Calculated properties

r²SCAN+rVV10 predicts that a 3-layer stack of MoSe2 in AbA CaC AbA stacking (sites lettered from the bottom, anions in capitals, in an applied vertical field D/ε0, positive upward, atoms held fixed) (remark: not checked against measurements) has a calculated band gap at 2 V/nm of 1.057 eV.